DFT results

1. NpPt (space group Cmcm, No. 63), (001) in-plane biaxial strain of +1%: r2SCAN meta-GGA net magnetic moment μ 2.07 μB per atom
2. Lu2NbO7Ti (space group Cmcm, No. 63): r2SCAN meta-GGA net magnetic moment μ 0.09 μB per atom
3. B1 CCr: r2SCAN meta-GGA net magnetic moment μ 0.95 μB per atom
4. Al3Co3Si (space group R-3m, No. 166): HSE06 hybrid DFT net magnetic moment μ 0.24 μB per atom
5. Cu4Hg5Mn (space group P4/mmm, No. 123): MS2 net magnetic moment μ 0.41 μB per atom
6. CrLaSi (space group P4/nmm, No. 129): DFT (PBEsol) net magnetic moment μ 0.84 μB per atom
7. Ag3Ti2 (space group Cmcm, No. 63): DFT (PBEsol) net magnetic moment μ 0.38 μB per atom
8. MoRuFe2 (space group P4/mmm): revTPSS (remark: not the ground state) net magnetic moment μ 0.52 μB per atom
9. PdNi2In (space group P4/mmm): r2SCAN-L net magnetic moment μ 0.18 μB per atom
10. NbMnIn (space group P63/mmc): r2SCAN meta-GGA net magnetic moment μ 0.88 μB per atom
11. Cl6CoNi (space group P-31m, No. 162): DFT-LDA net magnetic moment μ 0.13 μB per atom
12. CoNa2Se2 (space group Ibam, No. 72), moments aligned ↑↑↓: DFT-LDA net magnetic moment μ 0.07 μB per atom
13. Ba2NiPdSb2 (space group P-6m2, No. 187): PBEsol+SOC net magnetic moment μ 0.05 μB per atom
14. Mn3Cu3Se8 (space group R-3m), spins up-up-down: r2SCAN meta-GGA net magnetic moment μ 0.21 μB per atom
15. MnPdS3Se (space group Cm, No. 8), fixed MnNiSeS3 cell: DFT-LDA net magnetic moment μ 0.39 μB per atom
16. Ga4Fe4N (space group I4/mmm): HSE06 hybrid DFT (remark: doubtful) net magnetic moment μ 0.17 μB per atom